r²SCAN (VASP) run on Ge (Fd-3m), N solute atom at an Ge lattice site, coherent TB on (111),, q = 0, including its carrier, as in heavily doped material finished: relaxation volume (far from the fault) = -21.9 Å³
r²SCAN+rVV10 run on clean Mo(110) surface, band of the rock of CH3 bonded to C (mixed with the wag of CH2 bonded to C and Zn; the 2nd highest in wavenumber of 5 such; one mode per cell) at the reacting site after the step ZnEt2 → ZnEt* + Et*, simulation cell of 1.1 nm² (remark: not checked against measurements; the product may have lower forms) finished: infrared intensity (per cell, field normal to the surface) = 25 km/mol
RPBE//rev-vdW-DF2 run on CO on the (101) face of Al/Cu-terminated θ-CuAl2 (remark: the same calculation in rev-vdW-DF2 missed its lab check) finished: adsorption energy (negative if bound) = -0.06 eV, formation energy (against CH4(g), H2O(g) and H2(g)) = 2.66 eV
LAK on r²SCAN geometries run on amorphous Ga-Zn oxide (Ga:Zn = 1:5), Zn atom (bonded to 4 O; 3.81 Å from the defect) at an O vacancy holding one H (charge -1; as H on metal; the missing O was bonded to 4 Zn; nearest metals Zn at 1.6 Å, Zn at 1.7 Å, Zn at 1.7 Å, Zn at 2.2 Å and Zn at 3.5 Å) (remark: such values missed their lab check; a learned potential made the glass; metals trap two of the electrons, and in HSE06 such forms are almost never as stable as charge +1) finished: quadrupole coupling C_Q of ⁶⁷Zn = -33.3 MHz
PBE0-D3(BJ)//ωB97X-D3(BJ) run on gas-phase dissociative electron attachment e⁻ + WCl4(OiPr)2 → WCl3(OiPr)2 + Cl⁻ (remark: not checked against measurements) finished: thermochemical threshold energy at 0 K = -0.88 eV
rev-vdW-DF2 run on hydroxyl-covered (0001) plane of α-phase Al2O3 with 15.3 × 10¹⁴ bridging OH groups per cm², ordered monolayer of the aminosilane C16H34F3NSi (O-H* + R-SiMe2(NMe2) → O-SiMe2R* + HNMe2, R = 12,12,12-trifluorododecyl), surface density 2.56 molecules per nm², 2 in each cell (remark: this kind of calculation missed its lab check; such tilts were far too large) finished: mean tilt of the tails from the surface normal = 59 degrees
r²SCAN+rVV10//rev-vdW-DF2 run on SiH4* → SiH3* + H* on the Si-terminated tetragonal MoSi2(112) surface with 9.7 CO/nm² preadsorbed, A = 1.24 nm² (remark: the same calculation in rev-vdW-DF2 missed its lab check on clean surfaces' barriers; the layer has a lower arrangement that the search missed; the surface itself rearranges; may include a further rebuilding of the surface; it binds differently on the clean surface; the top lies below the separated reactants or products) finished: energy of the transition state less that on the clean surface, both relative to the gas = 0.50 eV
G0W0@ωB97X-D3(BJ)//ωB97X-D3(BJ) run on gaseous IrCp(PMe3), name: (cyclopentadienyl)(trimethylphosphine)iridium (remark: not checked against measurements) finished: binding energy of occupied level 25 (counted from the highest, with levels of like energy grouped) = 22.3 eV, binding energy of occupied level 26 (counted from the highest, with levels of like energy grouped) = 22.5 eV, binding energy of occupied level 27 (counted from the highest, with levels of like energy grouped) = 24.4 eV, binding energy of occupied level 28 (counted from the highest, with levels of like energy grouped) = 26.7 eV
r²SCAN molecular dynamics run on initially clean MgO(100) in which O is replaced by 2 Cl, 0.7 per square nanometre, recoil ejection of Cl from the surface, outermost surface Cl, 2-fold coordinated to Mg, one run after a 5.393 eV kick straight out along the normal, lateral cell area 1.41 nm², 0 K finished: rise of the Cl (at 9.72 fs) = 0.52 Å, rise of the Cl (at 20.41 fs) = 1.06 Å, rise of the Cl (at 29.93 fs) = 1.50 Å, rise of the Cl (at 42.03 fs) = 2.04 Å
r2SCAN run on Nb at the (10-13)[1-210] symmetric tilt grain boundary in hcp Ru, one solute atom per 0.67 nm² (remark: not checked against measurements; the host has moments that may be an artifact) finished: free-surface segregation energy from a substitutional site in bulk Ru (negative if bound) (solute at its most stable site on either fracture surface) = -0.52 eV
r2SCAN run on ordered ZnSe0.25S0.75 (P-43m), Cl at an interstitial site, chemically ordered alloy finished: distance from the Cl atom to its nearest neighbour, Zn (charge -1) = 2.35 Å
LAK on r²SCAN geometries run on amorphous In-Ga mixed oxide with a molar In-to-Ga ratio of 1:5, Ga atom (bonded to 4 O at 1.80 to 1.85 Å), defect-free, melt-quenched sample 8 (remark: such values missed their lab check; a learned potential made the glass) finished: quadrupole coupling C_Q of ⁷¹Ga = -10.6 MHz
r2SCAN run on Si vacancy with N in place of C beside it near the interface of SiO2 on the polar faces of 4H-SiC, 3.2 Å into the 4H-SiC from its (0001) silicon-face interface with SiO2 (interface 1) (remark: one site in one model; shallow levels aren't counted; a broken-symmetry spin state) finished: stable charge with the Fermi level at the VBM of 4H-SiC = 0.00 e, stable charge with the Fermi level at the CBM of 4H-SiC = -3 e
HSE06 on r²SCAN geometries run on amorphous Ga-Zn mixed oxide with a molar Ga-to-Zn ratio of 5:1, O atom (bonded to 3 Ga; 3.11 Å from the defect) at interstitial H (charge -1; as a hydroxyl; nearest metals Ga at 2.4 Å, Ga at 2.6 Å, Ga at 2.7 Å, Zn at 3.0 Å and Ga at 3.2 Å) (remark: such values missed their lab check; a learned potential made the glass; metals trap two of the electrons) finished: quadrupole coupling C_Q of ¹⁷O = 5.16 MHz
r²SCAN-D4//ωB97X-D3(BJ) run on gas-phase reaction CpRh(C4H6) + HCl → Rh(CH2CHCHCH2)Cl + C5H6 (remark: the same calculation in ωB97M-V missed its lab check on transition metals' reaction enthalpies) finished: reaction enthalpy at 298 K = 90.3 kJ/mol
PBEsol run on Au/RuO2(110) (single adatom, bare surface), before reaction with the surface (remark: the same calculation in r2SCAN+rVV10 missed its lab check; the slab's magnetism may be an artefact) finished: binding energy against the free atom (positive if bound) = 1.88 eV